NiMnP (P-62m, #189), Cu_{Ni}, with 16.7% copper | LDA (remark: doubtful: the average over energy may be far from the value at the Fermi level itself, and can even change the other way) | spin polarization around the Fermi energy -42.57 %
matlockite-type SrFBr (P4/nmm, #129) | r2SCAN | cell volume per atom 22 Å³/atom
corundum-type In2O3 (R-3c), (0001) surface, 9.8 Å film | PBE+D3(BJ) | E_surf 1.3 J m⁻²
NbC (P63/mmc), (10-10) surface, 5.4 Å film | PBEsol | E_surf 2.8 J m⁻² [experiment: NbC (Fm-3m): mean surface energy = 2.35 J/m²]